Simulation summary

Within DFT (PBEsol), hexagonal dihafnium sulfide (P63/mmc) (biaxially strained by -1.5% in the (0001) plane) is found to have a lowest optical-branch frequency at the BZ center (negative for an imaginary mode) of 73.58 cm-1.

Within hybrid DFT (HSE06), monoclinic Ca2Cu4Te3Se (Cm) is found to have a lowest optical-branch frequency at the BZ center (negative for an imaginary mode) of 39.58 cm-1.

Within DFT (r2SCAN), tetragonal CaCo2SiPb (I4mm) is found to have a lowest optical-branch frequency at the BZ center (negative for an imaginary mode) of 119.6 cm-1.

Within DFT (r2SCAN), cubic TiCu2Al (Fm-3m) (biaxially strained by +0.8% in the (001) plane) is found to have a lowest optical-branch frequency at the BZ center (negative for an imaginary mode) of 142.0 cm-1.

Within rVV10, trigonal Ba2Al2Se5 (P-3m1) is found to have a lowest optical-branch frequency at the BZ center (negative for an imaginary mode) of 44.57 cm-1.

Within PET-OMat-S (machine-learned potential), InGa4AlNAs5 (Cm) is found to have a lowest optical-branch frequency at the BZ center (negative for an imaginary mode) of 49.99 cm-1.

Within hybrid DFT (HSE06), chalcopyrite copper aluminum sulfide (biaxially strained by +3% in the (110) plane) is found to have a lowest optical-branch frequency at the BZ center (negative for an imaginary mode) of 73.15 cm-1.

rhombohedral calcium titanium oxide (R-3) (lattice parameters set to CaZrO3 values) was studied in DFT (r2SCAN), where its lowest optical-branch frequency at the BZ center (negative for an imaginary mode) equals 158.1 cm-1, its average high-frequency dielectric constant equals 4.254, its orientationally averaged refractive index in the long-wavelength limit equals 2.062 and its birefringence (n_e − n_o) equals -0.282. Measurements on unstrained CaTiO3 (perovskite, Pnma) find an electronic permittivity of 6.3, a refractive index of 2.38 (at 589 nm, single value) and a size of the birefringence of 0.017 (at 589 nm).

tetragonal MgMo2Si2 (P4/mbm) was studied in DFT (PBEsol), where its lowest optical-branch frequency at the BZ center (negative for an imaginary mode) equals 149.8 cm-1.

Within DFT (r2SCAN), γ′-tetranickel nitride (remark: doubtful) is found to have a lowest optical-branch frequency at the BZ center (negative for an imaginary mode) of 149.0 cm-1.

Within DFT (PBEsol), rhombohedral In3GaAlN5 (R3m) is found to have a lowest optical-branch frequency at the BZ center (negative for an imaginary mode) of 55.90 cm-1, a κ_l,avg (300 K) of 48.07 W/m·K, a κ_L (⊥ c, 300 K) of 58.26 W/m·K and a lattice thermal conductivity (κ_xx + κ_yy + κ_zz)/3 at room temperature with one isotope per element of 49.20 W/m·K.

Within EAM (force field), TiAl2 (Cmmm) (-3% biaxial strain in the (100) plane) is found to have a lowest optical-branch frequency at the BZ center (negative for an imaginary mode) of 187.9 cm-1.

Within DFT (r2SCAN), rhombohedral Mg2SnGeS6 (R3) is found to have a lowest optical-branch frequency at the BZ center (negative for an imaginary mode) of 93.23 cm-1.

Within DFT (r2SCAN), hexagonal GdCuO2 (P63/mmc) (biaxially strained by -3% in the (0001) plane) is found to have a lowest optical-branch frequency at the BZ center (negative for an imaginary mode) of 29.29 cm-1.

tetragonal AlZrZn2 (P4/mmm) was studied in DFT (PBEsol), where its lowest optical-branch frequency at the BZ center (negative for an imaginary mode) equals 131.0 cm-1.

Within hybrid DFT (HSE06), monoclinic NaZnSO4F (C2/c) is found to have a lowest optical-branch frequency at the BZ center (negative for an imaginary mode) of 14.52 cm-1.

tetragonal YCuSn (P4/nmm) was studied in DFT (PBEsol), where its lowest optical-branch frequency at the BZ center (negative for an imaginary mode) equals 70.06 cm-1, its ab-plane electron-phonon resistivity at room temperature equals 24.34 micro-ohm cm, its phonon resistivity ρ_ph parallel to c at room temperature equals 36.57 micro-ohm cm, its electron-phonon coupling strength λ equals 0.229 and its electronic MFP λ_e (T = 300 K) equals 9.640 nm.

thortveitite (scandium pyrosilicate) (biaxially strained by -3% in the (100) plane) was studied in r2SCAN+D3(BJ)-ATM, where its lowest optical-branch frequency at the BZ center (negative for an imaginary mode) equals 133.5 cm-1, its average high-frequency dielectric constant equals 3.368 and its orientationally averaged refractive index in the long-wavelength limit equals 1.835. As measured, unstrained Sc2Si2O7 (thortveitite, C2/m) has a refractive index of 1.756 (single crystal, at 589 nm, least principal value).

Within PET-MAD-S 1.6 (machine-learned potential), rhombohedral NaAgBr6 (R-3) is found to have a lowest optical-branch frequency at the BZ center (negative for an imaginary mode) of 26.94 cm-1.

tetragonal KP3 (I4/mcm) was studied in DFT (r2SCAN), where its lowest optical-branch frequency at the BZ center (negative for an imaginary mode) equals 26.46 cm-1, its average high-frequency dielectric constant equals 5.134 and its orientationally averaged refractive index in the long-wavelength limit equals 2.266.

Within hybrid DFT (HSE06), orthorhombic Sr2Y2LiAgSe6 (Amm2) is found to have a lowest optical-branch frequency at the BZ center (negative for an imaginary mode) of 39.35 cm-1.

Within hybrid DFT (HSE06), tetragonal BaCoPtP2 (I-4m2) is found to have a lowest optical-branch frequency at the BZ center (negative for an imaginary mode) of 82.86 cm-1.

trigonal CrCdInF6 (P312) (lattice parameters set to MoCdInF6 values) was studied in hybrid DFT (HSE06), where its lowest optical-branch frequency at the BZ center (negative for an imaginary mode) equals 30.58 cm-1.

rhombohedral Be3CdS2Se2 (R3m) was studied in DFT (PBEsol), where its lowest optical-branch frequency at the BZ center (negative for an imaginary mode) equals 41.48 cm-1.

cubic ZnPd2Cu (Fm-3m) (biaxially strained by +1.6% in the (110) plane) was studied in CHGNet 0.3.0 (machine-learned potential), where its lowest optical-branch frequency at the BZ center (negative for an imaginary mode) equals 94.76 cm-1.

Within SevenNet-0 (machine-learned potential), PdNiCuSn (I-4m2) is found to have a lowest optical-branch frequency at the BZ center (negative for an imaginary mode) of 86.63 cm-1.

trigonal Mg2BeZn3Te6 (P3m1) was studied in DFT (PBEsol), where its lowest optical-branch frequency at the BZ center (negative for an imaginary mode) equals 22.03 cm-1, its average high-frequency dielectric constant equals 7.578, its κ_L (⊥ c, 300 K) equals 9.655 W/m·K and its orientationally averaged refractive index in the long-wavelength limit equals 2.753.

monoclinic ordered CaS0.8Se0.2 (C2/m) was studied in DFT (PBEsol), where its lowest optical-branch frequency at the BZ center (negative for an imaginary mode) equals 103.2 cm-1, its average high-frequency dielectric constant equals 5.343 and its orientationally averaged refractive index in the long-wavelength limit equals 2.312.

Within DFT (PBEsol), L12 PdCu3 (Pm-3m) (at 3 GPa) is found to have a lowest optical-branch frequency at the BZ center (negative for an imaginary mode) of 157.3 cm-1.

Within DFT (PBEsol), cubic Sc6Al2CN (Fm-3m) is found to have a lowest optical-branch frequency at the BZ center (negative for an imaginary mode) of 108.0 cm-1, an electron-phonon coupling strength λ of 0.105 and an electronic MFP λ_e (T = 300 K) of 14.31 nm.

Within DFT (r2SCAN), cubic monocalcium silicate perovskite (Pm-3m) (-1% uniaxial deformation along [001]) is found to have a lowest optical-branch frequency at the BZ center (negative for an imaginary mode) of 233.9 cm-1, an average high-frequency dielectric constant of 3.547, an orientationally averaged refractive index in the long-wavelength limit of 1.883 and a birefringence (n_e − n_o) of -0.005. Experimentally, unstrained CaSiO3 (wollastonite, P-1) has a refractive index of 1.632 (at 589 nm, single listed value) and a size of the birefringence of 0.014 (single crystal, at 589 nm).

rhombohedral MgZn4S4Se (R3m) (+3% equibiaxial strain in (0001), other strain components zero) was studied in DFT (r2SCAN), where its lowest optical-branch frequency at the BZ center (negative for an imaginary mode) equals 44.76 cm-1, its average high-frequency dielectric constant equals 5.244, its orientationally averaged refractive index in the long-wavelength limit equals 2.290 and its birefringence (n_e − n_o) equals -0.047.